{"formula": "Ge(100)-(2×1), with one Cl on each dimer atom", "case": "etch step (*Ge)GeCl3 + H(g) → *Ge• + GeHCl3(g) (H• breaking the last Ge-Ge back bond; once the site has reacted with 2 Cl2), 1.28 nm² cell", "xc": "transition-state theory on r2SCAN+rVV10", "remark": "this method missed its lab check on barriers; includes the strain of a crowded layer; semilocal DFT tends to lower or remove radicals' barriers", "base-10 logarithm of the forward rate per unoccupied site in s⁻¹, from the gas at 1 Torr, 25 °C": 1.7, "base-10 logarithm of the forward rate per unoccupied site in s⁻¹, from the gas at 1 Torr, 250 °C": 3.2, "base-10 logarithm of the forward rate per unoccupied site in s⁻¹, from the gas at 1 Torr, 600 °C": 4.0}
{"formula": "interstitial Cl in loosely packed, low-density amorphous InGaZnO₄ (5.53 g/cm³)", "case": "EF at the CBM, referenced to ½Cl₂", "xc": "HSE06 (relaxed in HSE06)", "remark": "a learned potential made the glass; not checked against measurements", "formation energy standard deviation among defect sites, charge -1 [eV]": 0.34}
{"formula": "gas-phase dissociative ionization e⁻ + LaMeCl2 → LaMeCl + Cl⁺ + 2 e⁻", "xc": "CCSD(T)//ωB97X-D3(BJ)", "remark": "not checked against measurements", "thermodynamic threshold energy at 0 K [eV]": 18.16}
{"formula": "the gas-phase silylation AlH(CH3)2 + SiH4 → AlH(SiH3)(CH3) + CH4", "xc": "PBE0-D3(BJ)//ωB97X-D3(BJ)", "remark": "not checked against measurements", "enthalpy change of the reaction at 298 K [kJ mol⁻¹]": -11.6}
{"formula": "iridium (Ir)", "sg": "Fm3̄m, no. 225", "case": "B–vacancy complex, vacancies in thermal equilibrium, B₂H₆ and H₂ partial pressures of 1 bar each, neglecting compound formation", "xc": "RPBE on rescaled r2SCAN geometries", "remark": "not checked against measurements", "log₁₀ ceq (dissolved B atoms per host atom, T = 100 °C)": -11.0, "log₁₀ ceq (dissolved B atoms per host atom, T = 400 °C)": -3.4}
{"formula": "gaseous ClF5", "case": "name: chlorine pentafluoride", "xc": "ωB97M-V//ωB97X-D3(BJ)", "cation relaxation energy (E_relaxed − E_neutral geometry) [eV]": -0.73, "anion energy change on optimisation from the neutral molecule's geometry [eV]": -2.68}
{"formula": "hydroxylated (101) surface of α-cristobalite SiO₂, 4.9 OH nm⁻², all single silanols", "case": "reaction O-SiMe3* + OH → O-SiMe2(OH)* + Me (ligand's substitution by a radical; following O-H* + SiMe3(NMe2) → O-SiMe3* + HNMe2; the grafted Si is bonded to one O of the surface), periodic surface cell, 1.63 nm²", "xc": "transition-state theory on r2SCAN+rVV10", "remark": "not checked against measurements; a barrierless path may exist; other bonds change too", "log10 of the rate in s⁻¹ per unoccupied site for gas-phase reactant at 1 Torr crossing the barrier at 100 °C": 2.9, "log10 of the rate in s⁻¹ per unoccupied site for gas-phase reactant at 1 Torr crossing the barrier at 200 °C": 2.8, "log10 of the rate in s⁻¹ per unoccupied site for gas-phase reactant at 1 Torr crossing the barrier at 300 °C": 2.8, "log10 of the rate in s⁻¹ per unoccupied site for gas-phase reactant at 1 Torr crossing the barrier at 400 °C": 2.8}
{"formula": "AbA BaB AbA BaB AbA-stacked 5-layer WS₂", "case": "site letters run upward through the stack, cations lowercase and anions uppercase", "xc": "HSE06 on r2SCAN+rVV10 geometries", "remark": "not checked against measurements", "calculated band-gap energy [eV]": 1.69}
{"formula": "the reaction SiH2N(C(CH3)(NCH(CH3)2))(CH(CH3)2)* → SiHN(C(CH3)(NCH(CH3)2))(CH(CH3)2)* + H* on Ni-terminated δ-Ni2Si(100) (axes b < a < c)", "xc": "harmonic transition-state theory on optB88-vdW//rev-vdW-DF2", "remark": "the same calculation in rev-vdW-DF2 missed its lab check on barriers", "log₁₀ of the forward rate constant kf (s⁻¹) at 200 °C": 9.8, "log₁₀ of the forward rate constant kf (s⁻¹) at 300 °C": 10.4, "log₁₀ of the forward rate constant kf (s⁻¹) at 400 °C": 10.8, "log10(k_rev/s⁻¹) at 300 °C, per site at unit coverages": 11.6}
{"formula": "β-phase Si₃N₄(0001) covered by 6.0 OH and 6.0 NH per nm²", "case": "reaction O-H* + Hf(NMe2)4 → O-Hf(NMe2)3* + HNMe2 (Hf(NMe2)4 = tetrakis(dimethylamido)hafnium) at a full inhibitor layer of bis(dimethylamino)dimethylsilane (bound by SiMe2(NMe2)2 + H* → SiC4H12N* + C2H7N; 2.0 per nm²), less one molecule per cell,, simulation cell cross-section 1.50 nm²", "xc": "ωB97M-V//r2SCAN+rVV10", "remark": "not checked against measurements; an unconfirmed saddle; the slab has a lower form", "energy of the transition state with respect to the separated reactants [eV]": -1.13, "ETS − EIS, with the adsorbed state as initial state (IS) [eV]": 0.07, "transition-state destabilization by the inhibitor (positive if raised), inhibited minus uninhibited surface at their respective best sites [eV]": -0.27}
{"formula": "gas-phase reaction AlH2I → AlHI + H", "xc": "r2SCAN-D4//PBE0-D3(BJ)", "remark": "not checked against measurements", "BDE_298 [kJ mol⁻¹]": 326.8}
{"formula": "clean (001) face of TiSi₂ in the C54 structure", "case": "Al atom (in C2H6AlCl; bonded to 2 C and Cl, and to 2 Si and 2 Ti of the surface) of reacted AlMe2Cl (inserted into a surface bond), adsorbed at a surface density of 0.64 × 10¹⁴ per cm²", "xc": "r2SCAN+rVV10", "remark": "the thin slab distorts; the surface is metastable, as it has a lower form; other products may be lower", "min. Al-C bond distance [Å]": 2.04, "maximum Al–C bond length [Å]": 2.07, "Al-Cl bond distance [Å]": 2.43, "shortest Al–Si bond length to the surface [Å]": 2.61, "max. Al-Si bond length (adsorbate-substrate) [Å]": 2.65, "shortest Al–Ti bond length to the surface [Å]": 2.89}
{"formula": "rutile TiO2", "sg": "P42/mnm", "case": "Al on Ti's site, charge 0, spin 1/2, about C1 symmetry, nucleus: Ti with 6 O at 1.82 to 2.16 Å, 2.16 Å from the atom with the most spin", "xc": "r2SCAN on HSE06 geometries", "remark": "in a test radical the isotropic part was over 25% off the all-electron value", "isotropic part of the ⁴⁷Ti hyperfine tensor [MHz]": 3.51, "A_dip(⁴⁷Ti) (A∥ = A_iso + 2A_dip) [MHz]": 0.22}
{"formula": "the gas-phase addition WO2Cl2 + Si2H6 → WO(SiH3O)(SiH3)Cl2", "xc": "ωB97X-D3(BJ)", "Si–Si distance of the broken bond in the product [Å]": 3.61, "Si–Si Mayer bond order in the product (cleaved bond)": 0.00, "r(W–Si) for the bond formed in the product [Å]": 2.56, "MBO(W–Si) for the new bond in the product": 0.92, "r(Si–O) for the bond formed in the product [Å]": 1.67, "MBO(Si–O) for the new bond in the product": 0.95}
{"formula": "O atom loss from gaseous OsOCl₄ to form OsCl₄", "xc": "ωB97M-V//ωB97X-D3(BJ)", "remark": "not checked against measurements; a ground state's spin is unsure", "bond dissociation energy (BDE) at 0 K [eV]": 4.46}
{"formula": "reaction Hf(N(CH3)2)(NH)* → Hf(HN(CH3)2)N* on Hf/N-terminated HfN(100)", "xc": "rev-vdW-DF2", "remark": "this method missed its lab check; the program warned about an electronic state", "forward activation barrier from the adsorbed reactant [eV]": 2.14}
{"formula": "Cp overlayer on the mixed Co/Si-terminated (110) face of CoSi₂", "case": "cell cross-section 1.21 nm^2", "xc": "rev-vdW-DF2", "work function Φ at 3.3 nm⁻² [eV]": 3.71, "mean atoms-in-molecules (Bader) net charge per adsorbate at 3.3 per square nanometre [e]": -1.41, "work function Φ at 4.1 nm⁻² [eV]": 4.19, "mean atoms-in-molecules (Bader) net charge per adsorbate at 4.1 per square nanometre [e]": -0.84}
{"formula": "Ce(C₂H₄NO₂)(H₂O)₇²⁺ (aq)", "case": "tricapped trigonal prismatic, doublet, ligand bound by 2 carboxyl O; ligand, in any protonation state: glycinate", "xc": "B3LYP-D4/C-PCM with no outer waters", "highest ν_harm [cm^-1]": 3840}
{"formula": "In-Ga-Zn oxide (amorphous, 2:3:1 metal atomic ratio)", "case": "O atom (bonded to 1 In and 2 Ga; 3.91 Å from the defect) at an O vacancy holding one H (charge -1; as H on metal; the missing O was bonded to 1 In and 2 Ga; nearest metals Ga at 1.8 Å, Ga at 1.8 Å, In at 2.1 Å, Ga at 3.6 Å and Ga at 3.6 Å)", "xc": "r2SCAN", "remark": "such values missed their lab check; a learned potential made the glass; it may ionize in a larger cell; metals trap two of the electrons, and in HSE06 such forms are almost never as stable as charge +1", "¹⁷O C_Q [MHz]": 6.29, "asymmetry parameter of the nuclear quadrupole interaction": 0.14}
{"formula": "the aqueous reaction HF + GeF2(SiH3)2 → GeF3(SiH3) + SiH4", "case": "undissociated molecules at 1 mol/L in pure water, no explicit solvent", "xc": "ωB97M-V/SMD//B3LYP-D4", "remark": "checked against only a few measurements; the continuum hydrates HF too weakly", "free energy of reaction ΔGr (T = 25 °C) [kJ mol⁻¹]": -58.6, "electronic reaction energy [kJ mol⁻¹]": -50.9}
{"formula": "formation of the SiH(NCO)⁺/H⁻ ion pair in electron collisions with free SiH₂(NCO) molecules", "xc": "PBE0-D3(BJ)//ωB97X-D3(BJ)", "remark": "not checked against measurements", "thermodynamic threshold energy at 0 K [eV]": 10.69}
{"formula": "freestanding (100)-oriented film of rocksalt GaN (Fm-3m, 8 cation layers thick)", "case": "bare surfaces", "xc": "r2SCAN+rVV10", "remark": "this method missed its lab check", "Δd_1,2/d_bulk (cation layers counted from the surface, average of both surfaces) [%]": -2.6, "Δd_2,3/d_bulk (cation layers counted from the surface, average of both surfaces) [%]": 0.4, "Δd_3,4/d_bulk (cation layers counted from the surface, average of both surfaces) [%]": -0.2, "Δd_4,5/d_bulk (cation layers counted from the surface, average of both surfaces) [%]": -0.1}
{"formula": "Cl-terminated Si(001)-(2×1)", "case": "reaction P(SiH3)3(g) + Cl* → P(SiH3)2* + SiH3Cl(g) (exchange with a surface group; the two bonds swap partners) at a surface Ge atom next to Ge, periodic surface cell, 2.36 nm²", "xc": "HSE06-D3(BJ)//r2SCAN+rVV10", "remark": "not checked against measurements; includes a rearrangement after desorption", "overall energy barrier including desorption (largest rise from any state to a later one) [eV]": 0.79}
{"formula": "In-Ga-Zn oxide (amorphous, 1:3:2 metal atomic ratio)", "case": "Zn atom (neighbours O at 1.92, 1.95, 1.98 and 2.02 Å; nearest metal Zn at 2.88 Å), pristine, quenched model 3", "xc": "r2SCAN ΔSCF", "remark": "not checked against measurements; a learned potential made the glass", "Zn 2p chemical shift in binding energy, referenced to the average of all Zn sites in the defect-free film [eV]": -0.05}